r2SCAN+rVV10 run on SnGaON [No. 29] finished: field gradient Vzz (O) = -8.16 ×10²¹ V/m², field gradient's asymmetry (O) = 0.33, quadrupole coupling size (O) = 5.05 MHz, highest NQR line (O) = 1.49 MHz, field gradient Vzz (N) = -1.11 ×10²¹ V/m², field gradient's asymmetry (N) = 0.22
r²SCAN run on RbNaTcO4 [I-4] finished: electron density of states mass = 2.3 m_e, effective density of conduction states at 300 K = 8.9e+19 per cm³, distance to the next conduction band of its spin = 1.78 eV, distance to the conduction bottom of the other spin = 0.40 eV, hole mass = 14 m_e, hole density of states mass = 10 m_e
r²SCAN run on Zr₄C₂Se [No. 166] finished: formation energy = -1.1 eV per atom
r2SCAN+rVV10 run on Fr8Br4Cl3 [C2/m] finished: states at the Fermi level per eV per atom of its element (Br 4p) = 0.007, states at the Fermi level per eV per atom of its element (Cl 3p) = 0.003
r2SCAN+rVV10 run on C₁₆H₁₅ClN₂O₆ [No. 2] finished: electron mass (at 21° from [1−10]) = 2.8 m_e, electron mass (at 20° from a) = 6.4 m_e
r2SCAN+rVV10 run on Bi₂WO₁₀Te₂ [No. 15] finished: elastic constant (C46) = -17.7 GPa
r²SCAN run on PdNiLaSbAs [No. 129] finished: states at the Fermi level per eV per atom of its element (La 5d) = 0.34, states at the Fermi level per eV per atom of its element (La 4f) = 0.086, states at the Fermi level per eV per atom of its element (Ni 3d) = 0.42, states at the Fermi level per eV per atom of its element (Pd 4d) = 0.33, states at the Fermi level per eV per atom of its element (Sb 5s) = 0.034, states at the Fermi level per eV per atom of its element (Sb 5p) = 0.21
r²SCAN run on In₅IrCe [No. 123] finished: states at the Fermi level per eV per atom of its element (Ce 5d) = 0.41, states at the Fermi level per eV per atom of its element (Ce 4f) = 1.23, states at the Fermi level per eV per atom of its element (Ir 5d) = 0.35, states at the Fermi level per eV per atom of its element (In 5s) = 0.051, states at the Fermi level per eV per atom of its element (In 5p) = 0.23
r²SCAN run on Al₂Au₂Ag [No. 127] finished: nearest neighbours (Au–Al) = 2.61 Å, nearest neighbours (Ag–Au) = 2.87 Å
r²SCAN run on AuPt₃Sc₂Si₄ [No. 115] finished: field gradient Vzz (Sc) = 1.74 ×10²¹ V/m², field gradient's asymmetry (Sc) = 0.19, quadrupole coupling size (Sc) = 9.25 MHz, highest NQR line (Sc) = 1.98 MHz
HSE run on C₁₈H₆Br₂N₂O₂ [No. 14] finished: calculated least direct gap = 1.93 eV, calculated band gap with spin-orbit coupling = 1.89 eV
HSE run on CrFeYO₅ [No. 14] finished: calculated band gap = 1.7 eV
r2SCAN+U shifted to the HSE06 gap run on Mn₄Cs₃P₁₂O₃₆ [No. 8] finished: refractive index at 589 nm (perpendicular to the bc plane) = 1.59, refractive index at 589 nm (along b) = 1.60, refractive index at 589 nm (along c) = 2.10
r²SCAN run on IrNiFe₂ [No. 139] finished: resistivity times mean free path along worst axis = 16.4 ×10⁻¹⁶ Ω m²
r²SCAN run on Y8CuAl2 [C2/m] finished: quadrupole coupling size (Al) = 4.18 MHz, highest NQR line (Al) = 1.15 MHz
r2SCAN+rVV10 run on BaLaPtTe3 [Cmcm] finished: quadrupole coupling size (La) = 9.58 MHz, highest NQR line (La) = 1.95 MHz
HSE run on NbAg₃Se₄ [No. 215] finished: calculated least direct gap = 2.57 eV, calculated band gap with spin-orbit coupling = 2.15 eV
r²SCAN run on NpYTl₂O₈ [No. 65] finished: energy above hull = 76 meV/atom, cohesive energy = 5.03 eV/atom, density = 7.99 g/cm³, formation energy with spin-orbit coupling = -2.094 eV/atom
r²SCAN run on SnZnAg₆Ba₂ [No. 166], 119Sn Mössbauer spectroscopy finished: isomer shift against CaSnO3 or SnO2 (Sn) = 1.76 mm/s, quadrupole splitting (Sn) = -0.13 mm/s, field gradient Vzz (Sn) = 1.62 ×10²¹ V/m², field gradient's asymmetry (Sn) = 0.00
r2SCAN+U shifted to the HSE06 gap run on Li₂FeHP₂O₈ [No. 4] finished: refractive index at 589 nm (at 22° from c) = 1.74, refractive index at 589 nm (along b) = 1.75, refractive index at 589 nm (at 36° from a) = 1.77
r²SCAN run on Ni₂HfCa [No. 123] finished: absorption of a small sphere in water (400 to 700 nm) = 25 μm²/μm³, absorption of a small sphere in water (700 to 1350 nm) = 6.2 μm²/μm³
r²SCAN run on Pt₂Pd₂NiFe₄ [No. 12] finished: states at the Fermi level = 0.60 per eV per atom
r2SCAN+rVV10 run on SnSrSeS [No. 25] finished: calculated band gap = 0.4 eV
r²SCAN run on GaZnLa₃ [No. 69] finished: density = 6.44 g/cm³